Compound & Space group & System & Functional & Result \\
\hline
Nb3Mo13 & Pm-3m & - & r2SCAN meta-GGA & mass per unit volume 9.90 g/cm^3; decomposition energy (negative if stable) -1 meV per atom; cohesive energy 5.85 eV atom⁻¹; total DOS at the Fermi energy 0.52 per eV per atom \\
Pt2Sn3 & P63/mmc & (0001) surface & r2SCAN+rVV10 & surface energy σ 1.1 J/m² \\